{"compound": "tetragonal HfF4", "space_group": "I41/amd, no. 141", "method": "r²SCAN", "closest Hf–F contact distance [angstrom]": 2.05}
{"compound": "K2Sm2NpSe6", "space_group": "C2/m", "method": "r²SCAN+rVV10", "closest Np–Se contact distance [angstrom]": 2.83, "closest Sm–Se contact distance [angstrom]": 2.92, "closest K–Se contact distance [angstrom]": 3.30}
{"compound": "cubic Zn4CrHf", "space_group": "F-43m, no. 216", "method": "r²SCAN", "shortest Zn–Zn distance [angstrom]": 2.50, "closest Cr–Zn contact distance [angstrom]": 2.94, "closest Hf–Zn contact distance [angstrom]": 2.94}
{"compound": "Zr2Ni2InSb", "space_group": "I-42d", "method": "r²SCAN", "closest Ni–Sb contact distance [angstrom]": 2.61, "closest Zr–Ni contact distance [angstrom]": 2.64, "closest Ni–In contact distance [angstrom]": 2.68}
{"compound": "monoclinic Mn2Ca2N3", "space_group": "C2/m, no. 12", "method": "r²SCAN", "closest Mn–N contact distance [angstrom]": 1.90, "closest Ca–N contact distance [angstrom]": 2.40}
{"compound": "Mg2GeBr6", "space_group": "P-31m", "method": "r²SCAN+rVV10", "closest Mg–Br contact distance [angstrom]": 2.68, "closest Ge–Br contact distance [angstrom]": 2.80}
{"compound": "Na3PO4", "space_group": "Pmn21", "method": "r²SCAN", "closest P–O contact distance [angstrom]": 1.54, "closest Na–O contact distance [angstrom]": 2.22}
{"compound": "monoclinic NpSc2Rb2S6", "space_group": "C2/m, no. 12", "method": "r²SCAN+rVV10", "closest Sc–S contact distance [angstrom]": 2.61, "closest Np–S contact distance [angstrom]": 2.69, "closest Rb–S contact distance [angstrom]": 3.27}
{"compound": "monoclinic Sc6As2PS3", "space_group": "C2/m, no. 12", "method": "r²SCAN", "closest Sc–P contact distance [angstrom]": 2.60, "closest Sc–S contact distance [angstrom]": 2.65, "closest Sc–As contact distance [angstrom]": 2.67}
{"compound": "orthorhombic Ru5NiZr6", "space_group": "Immm, no. 71", "method": "r²SCAN", "closest Zr–Ni contact distance [angstrom]": 2.81, "closest Zr–Ru contact distance [angstrom]": 2.81}
{"compound": "tetragonal ordered Zr0.5Ti0.5SiSe", "space_group": "P4mm, no. 99", "method": "r²SCAN", "shortest Si–Si distance [angstrom]": 2.48, "closest Ti–Si contact distance [angstrom]": 2.67, "closest Ti–Se contact distance [angstrom]": 2.68, "closest Zr–Se contact distance [angstrom]": 2.73}
{"compound": "La3RuBi", "space_group": "Pnma", "method": "r²SCAN+rVV10", "closest La–Ru contact distance [angstrom]": 2.46, "closest La–Bi contact distance [angstrom]": 3.41}
{"compound": "orthorhombic Ni3Ge2", "space_group": "Pnma, no. 62", "method": "r²SCAN", "closest Ni–Ge contact distance [angstrom]": 2.33}
{"compound": "Li3MoBr8", "space_group": "P2", "method": "r²SCAN+U+rVV10", "closest Mo–Br contact distance [angstrom]": 2.49, "closest Li–Br contact distance [angstrom]": 2.52}
{"compound": "monoclinic SnULi2Te4", "space_group": "P2/m, no. 10", "method": "r²SCAN+rVV10", "closest Li–Te contact distance [angstrom]": 3.02, "closest U–Te contact distance [angstrom]": 3.02, "closest Sn–Te contact distance [angstrom]": 3.13}
{"compound": "Au2Si", "space_group": "Fm-3m", "method": "r²SCAN", "closest Au–Si contact distance [angstrom]": 2.59}